Computed values

Cu diffusion within the Σ5 symmetric tilt grain boundary with (210) boundary plane and [001] tilt axis in fcc Al
functional: DFT (PBEsol)
remark: the same calculation in r2SCAN missed its lab check
activation energy for diffusion along [001] (including any defect formation energy): 0.77 eV
activation energy for diffusion along [1$\bar{2}$0] (including any defect formation energy): 1.06 eV
activation energy in the easiest direction minus the bulk value: -0.57 eV
lowest grain-boundary diffusion activation energy relative to bulk, including the segregation energy: -1.18 eV

Cu self-diffusion along the Σ3 (112)[1-10] symmetric tilt grain boundary in fcc Cu
functional: RPBE
remark: the same calculation in r2SCAN missed its lab check
activation energy for diffusion along [1$\bar{1}$0] (including any defect formation energy): 0.99 eV
activation energy for diffusion along [11$\bar{1}$] (including any defect formation energy): 1.24 eV
activation energy in the easiest direction minus the bulk value: -0.70 eV

bulk diffusion of H in Ru
functional: RPBE
remark: the same calculation in r2SCAN missed its lab check
activation energy for diffusion (including any defect formation energy): 0.49 eV

Rh self-diffusion along the symmetric Σ5 [001] tilt boundary with (310) boundary plane in fcc Rh
functional: RPBE
remark: the same calculation in r2SCAN missed its lab check
activation energy for diffusion along [001] (including any defect formation energy): 1.24 eV
activation energy for diffusion along [1$\bar{3}$0] (including any defect formation energy): 1.22 eV
activation energy in the easiest direction minus the bulk value: -2.22 eV